Computed values

formula	symmetry	case	theory	remark	theoretical electronic band gap [eV]
CrPt	Pmma	-	MS2	-	0.00
Pb2ZrSnO6	Pmm2	-1% biaxial strain in the (001) plane	DD-RSH-CAM	doubtful: the k-points may have missed a band edge, or a crossing of bands	4.64
Ca2MgHgSb4 (calcium magnesium mercury antimonide)	I-4m2, no. 119	-	DFT (r2SCAN)	-	0.00
RhPt3	Pm-3m	+2.4% biaxial strain in the (001) plane	HISS	-	0.00